Ca at the Σ7 (321)[-111] symmetric tilt grain boundary in bcc Mo, one solute atom per 0.93 nm²
functional: DFT-r2SCAN
remark: only its sign was checked against measurements
free-surface minus interface segregation energy per solute atom (Rice-Wang, negative = embrittling), with the most stable site on either fracture surface: -2.69 eV
W_sep(segregated) − W_sep(clean), solute at the lowest-energy site on either fracture surface: -0.46 J/m²